Computed values

Compound	Space group	measured	Method	Result
rhombohedral ScF3	R-3c	ScF3 (Pm-3m): formation enthalpy = -396 kcal/mol, or -4.29 eV/atom (298 K)	r²SCAN+U+rVV10	formation energy per atom -4.26 eV per atom
CdNaOF	P4/mmm	-	r²SCAN+rVV10	bulk elastic modulus 97 GPa